When CdZnS2 in R3m is calculated with PBEsol, the V/N is 21.9 Å³/atom.
We ran PBEsol on Cs2ScAlTe4 in C2, monoclinic and found that its harmonic average of the effective mass of holes over crystal directions is 0.897 mₑ, its shear modulus (VRH average) is 5.95 GPa, its isotropic Young's modulus in the Voigt–Reuss–Hill (VRH) scheme is 15.30 GPa, its highest Γ-point phonon frequency of the simulation cell is 334.9 cm⁻¹, its E_mix (ref. CsAlTe2 and CsScTe2, both C2/c) is -21.55 meV per atom and its Poisson's ratio (Hill) is 0.286.
We ran HSE06 on Co5Ge in Amm2, orthorhombic (remark: doubtful: this method may have relaxed the cell to another structure than the given one) and found that its V/N is 12.2 Å³/atom.
When CaMgYWO6 in Cm, monoclinic is calculated with HSE06, the density of states N(E) averaged over approximately EF ± 0.2 eV is 0.237 states/eV per atom.
We ran optPBE-vdW on Hf6Nb2WIn3 in Cmmm and found that its ΔEf is -0.12 eV atom⁻¹.
We ran PET-OMAD-S (machine-learned potential) on Cu2Al in Cmmm, orthorhombic (remark: without LO-TO splitting) and found that its highest phonon wavenumber at q = 0 (without LO–TO splitting) is 315 cm⁻¹.
We ran PBEsol on Mo2CuGa in Pmmm, orthorhombic (with the lattice vectors of V2CuGa) and found that its density of states N(E) averaged over approximately EF ± 0.2 eV is 0.515 states/eV per atom, its mean magnitude of the group velocity on the Fermi surface is 5.611 10⁵ m/s, its polarization-averaged intraband plasma energy is 6.526 eV and its bulk resistivity × MFP, directional mean is 8.013 10⁻¹⁶ Ω m².
When Cs2Al2As2S in C2/m, monoclinic (under 6 GPa) is calculated with HSE06, the lattice constant a is 12.76 Å, the b-axis length is 3.919 Å, the c-axis length is 8.485 Å, the calculated density is 4.657 g/cm3, the avg. NN distance rNN is 2.591 Å and the shortest As–neighbor distance in the first coordination shell is 2.441 Å.